Fe3B2 (P4/mbm) by r²SCAN (remark: doubtful) => GH 159.8 GPa, VRH Young's modulus 389.8 GPa, second-order elastic constant C11 457.0 GPa, second-order elastic constant C12 122.3 GPa, second-order elastic constant C13 148.5 GPa, second-order elastic constant C33 344.3 GPa
HfVSn2O8 (Immm) by vdW-DF2 => GH 89.78 GPa, VRH Young's modulus 230.4 GPa, maximum zone-centre vibrational frequency of the computational cell 747.1 cm⁻¹, largest local spin magnetic moment μ_spin 0.943 μ_B, VSnO4–HfSnO4 mixing energy (Cmmm endmembers as reference) 19.09 meV atom⁻¹, Poisson's ratio νH in the Hill approximation 0.283